Simulation summary

At the PET-MAD-S 1.6 (machine-learned potential) level, LiCsI2 (space group P4/nmm, #129) (remark: without LO-TO splitting) shows a highest phonon wavenumber at q = 0 (without LO–TO splitting) of 314 cm^-1.
At the EAM (force field) level, CuPt (space group Pm-3m, #221) (remark: without LO-TO splitting) shows a highest phonon wavenumber at q = 0 (without LO–TO splitting) of 212 cm^-1.
According to r2SCAN, MnCr3Hf2 (space group R-3m, #166) (+3.6% uniaxial deformation along [11-20]) (remark: without LO-TO splitting) has a highest phonon wavenumber at q = 0 (without LO–TO splitting) of 343 cm^-1.
At the HSE06 level, Zn2KBO3Cl2 (space group R32, #155) ((0001)-plane biaxial strain: +1.5%, cell clamped out of plane) (remark: without LO-TO splitting) shows a highest phonon wavenumber at q = 0 (without LO–TO splitting) of 1255 cm^-1.